DFT results

Calculations on the addition WO₂Cl₂(g) + N₂H₄(g) → WO(NH₂NH)(OH)Cl₂(g) with transition-state theory with Eckart tunneling on ωB97M-V//ωB97X-D3(BJ) (remark: not checked against measurements; may be far slower at low pressure) yield a log10 of the rate constant in cm³ molecule⁻¹ s⁻¹ (100 °C, high-pressure limit) of -20.3, a log10 of the rate constant in cm³ molecule⁻¹ s⁻¹ (200 °C, high-pressure limit) of -19.3, a log10 of the rate constant in cm³ molecule⁻¹ s⁻¹ (300 °C, high-pressure limit) of -18.6 and a log10 of the rate constant in cm³ molecule⁻¹ s⁻¹ (400 °C, high-pressure limit) of -18.0.
With transition-state theory with Eckart tunneling on r2SCAN-D4//ωB97X-D3(BJ), we obtain for the gas-phase reaction MoOF4 + Si(OH)(OSiH3)3 → MoO(OSi(OSiH3)3)F3 + HF (second reactant: a molecular model of a lone silanol; surface modeled: silica) (remark: not checked against measurements) a log10 of the rate constant in cm³ molecule⁻¹ s⁻¹ (100 °C, high-pressure limit) of -17.2, a log10 of the rate constant in cm³ molecule⁻¹ s⁻¹ (200 °C, high-pressure limit) of -17.0, a log10 of the rate constant in cm³ molecule⁻¹ s⁻¹ (300 °C, high-pressure limit) of -16.9 and a log10 of the rate constant in cm³ molecule⁻¹ s⁻¹ (400 °C, high-pressure limit) of -16.8.
Calculations on the oxidative addition reaction W(CO)₅ + CH₃CH₂I → W(C₂H₅)I(CO)₅ in the gas phase with transition-state theory with Eckart tunneling on PBE0-D3(BJ)//ωB97X-D3(BJ) (remark: the same calculation in ωB97M-V missed its lab check on rates; may be far slower at low pressure; backside and radical paths weren't searched) yield a log10 of the rate constant in cm³ molecule⁻¹ s⁻¹ (100 °C, high-pressure limit) of -20.9, a log10 of the rate constant in cm³ molecule⁻¹ s⁻¹ (200 °C, high-pressure limit) of -19.6, a log10 of the rate constant in cm³ molecule⁻¹ s⁻¹ (300 °C, high-pressure limit) of -18.8 and a log10 of the rate constant in cm³ molecule⁻¹ s⁻¹ (400 °C, high-pressure limit) of -18.1.
Calculations on TaI₅ + Si₂H₆ → TaHI₄ + SiH₃SiH₂I (gas-phase ligand exchange) with transition-state theory with Eckart tunneling on ωB97M-V//ωB97X-D3(BJ) (remark: not checked against measurements) yield a log10 of the rate constant in cm³ molecule⁻¹ s⁻¹ (100 °C, high-pressure limit) of -23.1, a log10 of the rate constant in cm³ molecule⁻¹ s⁻¹ (200 °C, high-pressure limit) of -21.3, a log10 of the rate constant in cm³ molecule⁻¹ s⁻¹ (300 °C, high-pressure limit) of -20.1 and a log10 of the rate constant in cm³ molecule⁻¹ s⁻¹ (400 °C, high-pressure limit) of -19.3.
Calculations on the gas-phase reaction MoOF4 + Si(OH)(CH3)(OSiH3)2 → Mo(OSi(CH3)(OSiH3)2)(OH)F4 (second reactant: a molecular model of a silanol beside a methyl; surface modeled: a low-k organosilicate) with transition-state theory with Eckart tunneling on PW6B95-D3(BJ)//ωB97X-D3(BJ) (remark: not checked against measurements) yield a log10 of the rate constant in cm³ molecule⁻¹ s⁻¹ (100 °C, high-pressure limit) of -26.8, a log10 of the rate constant in cm³ molecule⁻¹ s⁻¹ (200 °C, high-pressure limit) of -24.7, a log10 of the rate constant in cm³ molecule⁻¹ s⁻¹ (300 °C, high-pressure limit) of -23.3 and a log10 of the rate constant in cm³ molecule⁻¹ s⁻¹ (400 °C, high-pressure limit) of -22.3.
With transition-state theory with Eckart tunneling on PW6B95-D3(BJ)//ωB97X-D3(BJ), we obtain for the gas-phase reaction Al(CH3CH(CH3)O)(CH3)2 + HOSiH2OSiH2OH → Al(OSiH2OSiH2OH)(CH3CH(CH3)O)(CH3) + CH4 (second reactant: a molecular model of a pair of neighbouring silanols; surface modeled: silica) (remark: not checked against measurements; a proton relay through the neighboring OH wasn't searched, and can be far lower; overstated, as the saddle lies below the reactants) a log10 of the rate constant in cm³ molecule⁻¹ s⁻¹ (100 °C, high-pressure limit) of -10.5, a log10 of the rate constant in cm³ molecule⁻¹ s⁻¹ (200 °C, high-pressure limit) of -12.0, a log10 of the rate constant in cm³ molecule⁻¹ s⁻¹ (300 °C, high-pressure limit) of -13.0 and a log10 of the rate constant in cm³ molecule⁻¹ s⁻¹ (400 °C, high-pressure limit) of -13.7.
Calculations on the gas-phase oxidative addition Rh(Me-amd)(CO) + H2O → RhH(Me-amd)(OH)(CO) (Me-amd: N,N'-dimethylacetamidinate) with transition-state theory with Eckart tunneling on PW6B95-D3(BJ)//ωB97X-D3(BJ) (remark: the same calculation in ωB97M-V missed its lab check on rates; may be far slower at low pressure) yield a log10 of the rate constant in cm³ molecule⁻¹ s⁻¹ (100 °C, high-pressure limit) of -17.5, a log10 of the rate constant in cm³ molecule⁻¹ s⁻¹ (200 °C, high-pressure limit) of -16.8, a log10 of the rate constant in cm³ molecule⁻¹ s⁻¹ (300 °C, high-pressure limit) of -16.2 and a log10 of the rate constant in cm³ molecule⁻¹ s⁻¹ (400 °C, high-pressure limit) of -15.8.
With transition-state theory with Eckart tunneling on ωB97M-V//ωB97X-D3(BJ), we obtain for IrF₆ + Al(CH₃)₂Cl → IrClF₅ + Al(CH₃)₂F (gas-phase ligand exchange) (remark: not checked against measurements; in ωB97M-V at 300 °C it's limited by collisions, so only an upper bound; overstated, as the saddle lies below the reactants; the pair may be trapped as a complex; strong spin-orbit coupling is left out) a log10 of the rate constant in cm³ molecule⁻¹ s⁻¹ (100 °C, high-pressure limit) of -9.6, a log10 of the rate constant in cm³ molecule⁻¹ s⁻¹ (200 °C, high-pressure limit) of -9.5, a log10 of the rate constant in cm³ molecule⁻¹ s⁻¹ (300 °C, high-pressure limit) of -9.5 and a log10 of the rate constant in cm³ molecule⁻¹ s⁻¹ (400 °C, high-pressure limit) of -9.5.
With transition-state theory with Eckart tunneling on PBE0-D3(BJ)//ωB97X-D3(BJ), we obtain for IrH(CO)₄ + Al(CH₃)₃ → Ir(CH₃)(CO)₄ + AlH(CH₃)₂ (gas-phase ligand exchange) (remark: not checked against measurements) a log10 of the rate constant in cm³ molecule⁻¹ s⁻¹ (100 °C, high-pressure limit) of -39.9, a log10 of the rate constant in cm³ molecule⁻¹ s⁻¹ (200 °C, high-pressure limit) of -34.6, a log10 of the rate constant in cm³ molecule⁻¹ s⁻¹ (300 °C, high-pressure limit) of -31.1 and a log10 of the rate constant in cm³ molecule⁻¹ s⁻¹ (400 °C, high-pressure limit) of -28.6.
Calculations on the gas-phase reaction Si(CH3)2(N(CH3)2)2 + Si(O)(OSiH3)3 → Si(CH2)(CH3)(N(CH3)2)2 + Si(OH)(OSiH3)3 (second reactant: a molecular model of a non-bridging oxygen, which is an Si-O radical; surface modeled: silica) with transition-state theory with Eckart tunneling on r2SCAN-D4//ωB97X-D3(BJ) (remark: not checked against measurements; overstated, as the saddle lies below the reactants) yield a log10 of the rate constant in cm³ molecule⁻¹ s⁻¹ (100 °C, high-pressure limit) of -10.4, a log10 of the rate constant in cm³ molecule⁻¹ s⁻¹ (200 °C, high-pressure limit) of -11.9, a log10 of the rate constant in cm³ molecule⁻¹ s⁻¹ (300 °C, high-pressure limit) of -12.9 and a log10 of the rate constant in cm³ molecule⁻¹ s⁻¹ (400 °C, high-pressure limit) of -13.6.
Calculations on the gas-phase abstraction Ru(EtCp)2 + CH3 → Ru(cyclo[C(CH2CH2)CHCHCHCH])(EtCp) + CH4 with transition-state theory with Eckart tunneling on PW6B95-D3(BJ)//ωB97X-D3(BJ) (remark: not checked against measurements) yield a log10 of the rate constant in cm³ molecule⁻¹ s⁻¹ (100 °C, high-pressure limit) of -18.4, a log10 of the rate constant in cm³ molecule⁻¹ s⁻¹ (200 °C, high-pressure limit) of -17.5, a log10 of the rate constant in cm³ molecule⁻¹ s⁻¹ (300 °C, high-pressure limit) of -16.7 and a log10 of the rate constant in cm³ molecule⁻¹ s⁻¹ (400 °C, high-pressure limit) of -16.2.
Calculations on Nb(CH₃O)₅ + SiH₂Cl₂ → Nb(CH₃O)₄Cl + SiH₂ClOCH₃ (gas-phase ligand exchange) with transition-state theory with Eckart tunneling on PW6B95-D3(BJ)//ωB97X-D3(BJ) (remark: not checked against measurements; a lower saddle may exist; overstated, as the saddle lies below the reactants) yield a log10 of the rate constant in cm³ molecule⁻¹ s⁻¹ (100 °C, high-pressure limit) of -13.9, a log10 of the rate constant in cm³ molecule⁻¹ s⁻¹ (200 °C, high-pressure limit) of -14.4, a log10 of the rate constant in cm³ molecule⁻¹ s⁻¹ (300 °C, high-pressure limit) of -14.7 and a log10 of the rate constant in cm³ molecule⁻¹ s⁻¹ (400 °C, high-pressure limit) of -14.9.
Calculations on the gas-phase conversion of AlF₃ to AlClF₂ via protonolysis by HCl with release of HF with transition-state theory with Eckart tunneling on r2SCAN-D4//ωB97X-D3(BJ) (remark: the same calculation in ωB97M-V missed its lab check on rates; in ωB97M-V at 300 °C it's limited by the products' separation, so only an upper bound; overstated, as the saddle lies below the reactants) yield a log10 of the rate constant in cm³ molecule⁻¹ s⁻¹ (100 °C, high-pressure limit) of -12.3, a log10 of the rate constant in cm³ molecule⁻¹ s⁻¹ (200 °C, high-pressure limit) of -11.5, a log10 of the rate constant in cm³ molecule⁻¹ s⁻¹ (300 °C, high-pressure limit) of -11.0 and a log10 of the rate constant in cm³ molecule⁻¹ s⁻¹ (400 °C, high-pressure limit) of -10.7.
With transition-state theory with Eckart tunneling on PW6B95-D3(BJ)//ωB97X-D3(BJ), we obtain for the gas-phase oxidative addition PtCl2(CO)2 + SiH2Cl2 → PtH(SiHCl2)Cl2(CO)2 (remark: the same calculation in ωB97M-V missed its lab check on rates; may be far slower at low pressure) a log10 of the rate constant in cm³ molecule⁻¹ s⁻¹ (100 °C, high-pressure limit) of -28.5, a log10 of the rate constant in cm³ molecule⁻¹ s⁻¹ (200 °C, high-pressure limit) of -25.6, a log10 of the rate constant in cm³ molecule⁻¹ s⁻¹ (300 °C, high-pressure limit) of -23.7 and a log10 of the rate constant in cm³ molecule⁻¹ s⁻¹ (400 °C, high-pressure limit) of -22.3.
Calculations on the gas-phase oxidative addition Co(CO)2(NO) + CH4 → CoH(CH3)(CO)2(NO) with transition-state theory with Eckart tunneling on r2SCAN-D4//ωB97X-D3(BJ) (remark: the same calculation in ωB97M-V missed its lab check on rates; spin-contaminated; may be far slower at low pressure) yield a log10 of the rate constant in cm³ molecule⁻¹ s⁻¹ (100 °C, high-pressure limit) of -25.3, a log10 of the rate constant in cm³ molecule⁻¹ s⁻¹ (200 °C, high-pressure limit) of -22.7, a log10 of the rate constant in cm³ molecule⁻¹ s⁻¹ (300 °C, high-pressure limit) of -21.0 and a log10 of the rate constant in cm³ molecule⁻¹ s⁻¹ (400 °C, high-pressure limit) of -19.8.
Calculations on SnCl₄ + Zn(C₂H₅)₂ → Sn(C₂H₅)Cl₃ + Zn(C₂H₅)Cl (gas-phase ligand exchange) with transition-state theory with Eckart tunneling on ωB97M-V//ωB97X-D3(BJ) (remark: not checked against measurements) yield a log10 of the rate constant in cm³ molecule⁻¹ s⁻¹ (100 °C, high-pressure limit) of -16.9, a log10 of the rate constant in cm³ molecule⁻¹ s⁻¹ (200 °C, high-pressure limit) of -16.6, a log10 of the rate constant in cm³ molecule⁻¹ s⁻¹ (300 °C, high-pressure limit) of -16.4 and a log10 of the rate constant in cm³ molecule⁻¹ s⁻¹ (400 °C, high-pressure limit) of -16.2.
Calculations on the gas-phase addition MoO2Cl2 + SiH4 → MoH(O)(SiH3O)Cl2 with transition-state theory with Eckart tunneling on PW6B95-D3(BJ)//ωB97X-D3(BJ) (remark: not checked against measurements; may be far slower at low pressure) yield a log10 of the rate constant in cm³ molecule⁻¹ s⁻¹ (100 °C, high-pressure limit) of -24.8, a log10 of the rate constant in cm³ molecule⁻¹ s⁻¹ (200 °C, high-pressure limit) of -22.4, a log10 of the rate constant in cm³ molecule⁻¹ s⁻¹ (300 °C, high-pressure limit) of -20.7 and a log10 of the rate constant in cm³ molecule⁻¹ s⁻¹ (400 °C, high-pressure limit) of -19.6.
With transition-state theory with Eckart tunneling on r2SCAN-D4//ωB97X-D3(BJ), we obtain for the gas-phase protolysis SiH3N(CH3)2 + N2H4 → SiH2(N(CH3)2)(NHNH2) + H2 (remark: the same calculation in ωB97M-V missed its lab check on rates) a log10 of the rate constant in cm³ molecule⁻¹ s⁻¹ (100 °C, high-pressure limit) of -30.4, a log10 of the rate constant in cm³ molecule⁻¹ s⁻¹ (200 °C, high-pressure limit) of -27.2, a log10 of the rate constant in cm³ molecule⁻¹ s⁻¹ (300 °C, high-pressure limit) of -25.1 and a log10 of the rate constant in cm³ molecule⁻¹ s⁻¹ (400 °C, high-pressure limit) of -23.5.
Calculations on the gas-phase ligand exchange TaBr5 + SiH2Cl2 → TaBr4Cl + SiH2BrCl with transition-state theory with Eckart tunneling on ωB97M-V//ωB97X-D3(BJ) (remark: not checked against measurements) yield a log10 of the rate constant in cm³ molecule⁻¹ s⁻¹ (100 °C, high-pressure limit) of -24.5, a log10 of the rate constant in cm³ molecule⁻¹ s⁻¹ (200 °C, high-pressure limit) of -22.5, a log10 of the rate constant in cm³ molecule⁻¹ s⁻¹ (300 °C, high-pressure limit) of -21.2 and a log10 of the rate constant in cm³ molecule⁻¹ s⁻¹ (400 °C, high-pressure limit) of -20.3.
Calculations on the gas-phase oxidative addition CuCp + NH3 → CuH(NH2)Cp with transition-state theory with Eckart tunneling on PW6B95-D3(BJ)//ωB97X-D3(BJ) (remark: the same calculation in ωB97M-V missed its lab check on rates; needs a change of spin, so may be far slower; may be far slower at low pressure; the pair may be trapped as a complex; a path in another spin may be far faster) yield a log10 of the rate constant in cm³ molecule⁻¹ s⁻¹ (100 °C, triplet path, high-pressure limit) of -42.4, a log10 of the rate constant in cm³ molecule⁻¹ s⁻¹ (200 °C, triplet path, high-pressure limit) of -36.0, a log10 of the rate constant in cm³ molecule⁻¹ s⁻¹ (300 °C, triplet path, high-pressure limit) of -31.7 and a log10 of the rate constant in cm³ molecule⁻¹ s⁻¹ (400 °C, triplet path, high-pressure limit) of -28.6.
Calculations on the formation of Zn(CH₂)(CH₃) and CH₄ from Zn(CH₃)₂ and CH₃ via gas-phase abstraction with transition-state theory with Eckart tunneling on PBE0-D3(BJ)//ωB97X-D3(BJ) yield a log10 of the rate constant in cm³ molecule⁻¹ s⁻¹ (100 °C, high-pressure limit) of -16.7, a log10 of the rate constant in cm³ molecule⁻¹ s⁻¹ (200 °C, high-pressure limit) of -15.9, a log10 of the rate constant in cm³ molecule⁻¹ s⁻¹ (300 °C, high-pressure limit) of -15.3 and a log10 of the rate constant in cm³ molecule⁻¹ s⁻¹ (400 °C, high-pressure limit) of -14.8.
Calculations on the gas-phase ligand exchange SiHCl3 + Al(C2H5)3 → SiHCl2CH2CH3 + Al(C2H5)2Cl with transition-state theory with Eckart tunneling on r2SCAN-D4//ωB97X-D3(BJ) (remark: not checked against measurements) yield a log10 of the rate constant in cm³ molecule⁻¹ s⁻¹ (100 °C, high-pressure limit) of -23.5, a log10 of the rate constant in cm³ molecule⁻¹ s⁻¹ (200 °C, high-pressure limit) of -21.9, a log10 of the rate constant in cm³ molecule⁻¹ s⁻¹ (300 °C, high-pressure limit) of -20.8 and a log10 of the rate constant in cm³ molecule⁻¹ s⁻¹ (400 °C, high-pressure limit) of -20.1.
Calculations on the gas-phase ligand exchange NbF5 + Al(CH3)3 → Nb(CH3)F4 + Al(CH3)2F with transition-state theory with Eckart tunneling on r2SCAN-D4//ωB97X-D3(BJ) (remark: not checked against measurements; in ωB97M-V at 300 °C it's limited by collisions, so only an upper bound; overstated, as the saddle lies below the reactants) yield a log10 of the rate constant in cm³ molecule⁻¹ s⁻¹ (100 °C, high-pressure limit) of -9.5, a log10 of the rate constant in cm³ molecule⁻¹ s⁻¹ (200 °C, high-pressure limit) of -9.5, a log10 of the rate constant in cm³ molecule⁻¹ s⁻¹ (300 °C, high-pressure limit) of -9.5 and a log10 of the rate constant in cm³ molecule⁻¹ s⁻¹ (400 °C, high-pressure limit) of -9.6.
With transition-state theory with Eckart tunneling on ωB97M-V//ωB97X-D3(BJ), we obtain for the gas-phase reaction Al(CH3CH(CH3)O)(CH3)2 + Si(OCH3)(OSiH3)3 → Al(CH3CH(CH3)O)(CH3O)(CH3) + Si(CH3)(OSiH3)3 (second reactant: a molecular model of a methoxy group; surface modeled: silica) (remark: not checked against measurements) a log10 of the rate constant in cm³ molecule⁻¹ s⁻¹ (100 °C, high-pressure limit) of -22.4, a log10 of the rate constant in cm³ molecule⁻¹ s⁻¹ (200 °C, high-pressure limit) of -21.7, a log10 of the rate constant in cm³ molecule⁻¹ s⁻¹ (300 °C, high-pressure limit) of -21.2 and a log10 of the rate constant in cm³ molecule⁻¹ s⁻¹ (400 °C, high-pressure limit) of -20.8.